Rh$_2$TiHfSi$_2$ in Pmn2$_1$, #31 by r2SCAN meta-GGA => bulk modulus 202 GPa
Pd$_2$SrSb in Pnma, #62 by DFT (PBEsol) => bulk modulus 84 GPa
AgCo$_2$Nb$_4$ in Cmmm, #65 by HSE06 hybrid DFT => bulk modulus 203 GPa
Zn$_3$LaCa$_2$ in P4/mmm, #123 by DFT (PBEsol) => bulk modulus 40 GPa
Al$_3$Cu$_2$NiZrSc$_2$ in Amm2, #38 by r2SCAN meta-GGA => bulk modulus 118 GPa
SrTl2S2 in R-3m by rVV10 => bulk modulus 30 GPa
Ca2AuP in Cm by PET-OMat-S (machine-learned potential) => bulk modulus 37 GPa
WTi$_2$Si$_2$ in P4/mbm, #127 by PET-OMAD-S (machine-learned potential) => bulk modulus 180 GPa
Hf2Zr2Zn2In5 in Pm by PET-OMat-S (machine-learned potential) => bulk modulus 88 GPa
Hg$_3$AgSbO$_6$ in R-3c, #167 by SevenNet-l3i5+D3(BJ) (machine-learned potential) => bulk modulus 54 GPa
Ni$_5$Fe$_2$Cr in I4/mmm, #139 by PET-OMat-S (machine-learned potential) => bulk modulus 172 GPa
Au$_2$Cu$_4$Co$_2$Ru in Immm, #71 by PET-OMat-S (machine-learned potential) => bulk modulus 155 GPa
RuCaSrH$_6$ in F-43m, #216 by HSE06 hybrid DFT => bulk modulus 56 GPa
MoCo2Al in P4/mmm by DFT (PBEsol) => bulk modulus 236 GPa
PtPdSi$_2$ in Pmn2$_1$, #31 by DFT (PBEsol) => bulk modulus 184 GPa
ZnAuGe in F-43m, #216 by SevenNet-l3i5 (machine-learned potential) => bulk modulus 80 GPa
W$_4$Ta$_5$ in I4/mmm, #139 by PET-OMAD-S (machine-learned potential) => bulk modulus 220 GPa
Co3Ag2PdSb6 in R-3 by PET-OMat-S (machine-learned potential) => bulk modulus 91 GPa
Cd$_2$BaCs$_2$S$_4$ in C2/m, #12 by DFT (PBEsol) => bulk modulus 23 GPa
NpYH$_4$ in P4/mmm, #123 by DFT (PBEsol) => bulk modulus 87 GPa
Ni$_5$Ir$_5$La$_2$ in Pmmm, #47 by SevenNet-l3i5 (machine-learned potential) => bulk modulus 187 GPa
Au3Cu2 in I4/mmm by DFT (PBEsol) => bulk modulus 172 GPa
AuScBaS$_3$ in P2$_1$/m, #11 by MACE-MPA-0 (machine-learned potential) => bulk modulus 57 GPa
AlGa$_5$P$_5$Sb in Pmm2, #25 by GFN1-xTB (tight binding) => bulk modulus 69 GPa
VZr$_6$Sb$_2$ in P-62m, #189 by r2SCAN meta-GGA => bulk modulus 111 GPa
Al$_6$Ga$_3$InAs$_6$Sb$_4$ in C2, #5 by PET-OMat-S+D3(BJ) (machine-learned potential) => bulk modulus 60 GPa
ZrSiGe in Pm, #6 by r2SCAN meta-GGA => bulk modulus 123 GPa
Sn$_3$MoVTe$_{10}$ in Cm, #8 by MACE-MPA-0 (machine-learned potential) => bulk modulus 31 GPa
AlPdMg$_2$ in P6$_3$/mmc, #194 by DFT (PBEsol) => bulk modulus 81 GPa
SnSr$_3$Ba$_3$GeO$_2$ in R-3m, #166 by MACE-MPA-0 (machine-learned potential) => bulk modulus 45 GPa
CdZnCsBO$_3$Cl$_2$ in R3, #146 by DFT (PBEsol) => bulk modulus 30 GPa
Ga$_2$V$_8$C$_3$N$_3$ in P-3m1, #164 by DFT (PBEsol) => bulk modulus 239 GPa